Simulation summary

1. Al4PSb3 (Pmm2): DFT (PBEsol) energy of formation -0.19 eV/atom
2. PtNiCu2Al4 (Pmmm): DFT (PBEsol) longest distance from Al to its first shell of neighbours 3.078 Å